Computed values

RbNbO(SO4)2 in Pnma by r²SCAN => ΔHf -1.97 eV/atom